First-principles data

Ti4GeSi7 in C2, +3.6% shear strain between [001] and [010] / rSCAN / DOS near E_F (about ±0.4 eV) 0.341 states/eV per atom
MgHgS2 in R3m, -3% biaxial strain in the (0001) plane / r2SCAN meta-GGA / lattice constant a 3.984 Å / length of lattice vector c 20.50 Å / volumetric mass density 5.109 g/cm^3 / average nearest-neighbor distance 2.457 Å / shortest center-to-vertex distance in the Hg coordination polyhedron 2.527 Å / first-shell Hg bond distance (max.) 2.541 Å
TiW₃S₇Se in P3m1 / PBE+D3(BJ) / ΔH_f -1.0 eV atom⁻¹
Tl₂ClI in P4/mmm / DFT (PBE) / lowest zone-center optical phonon frequency (negative if imaginary) -33.63 cm⁻¹
Ba2SrTi3O9 in P4mm / rigid-ion Morse (force field) (remark: doubtful) / cell volume per atom 13 A^3/atom
In₆Se₅S, nanosheet, strained +1% along both in-plane axes / DFT (PBE) / conduction-band effective mass 0.19 m0
SiGe in P6₃/mmc / r2SCAN meta-GGA / DOS near E_F (about ±0.2 eV) 0.320 states/eV per atom / ⟨v_F⟩ 12.27 10⁵ m/s
TiZrSrBaO₆ in Pmm2, uniaxial strain ε = +0.75% along [001] / vdW-DF-C09 / cell volume per atom 13 A^3/atom